{"compound": "trigonal Ga5La3SiO14", "space_group": "P3", "experimental value": "Ga5La3SiO14 (P321): density 5.75 g/cm³ (single crystal)", "method": "r2SCAN", "mass per unit volume [g/cm³]": 5.73, "energy above the convex hull of competing phases [meV/atom]": 1, "atomization energy per atom [eV/atom]": 5.87}
{"compound": "orthorhombic PtY2Si", "space_group": "Amm2", "method": "r2SCAN", "mass per unit volume [g/cm³]": 7.46, "energy above the convex hull of competing phases [meV/atom]": 5, "atomization energy per atom [eV/atom]": 5.77, "N(E_F) [per eV per atom]": 0.54}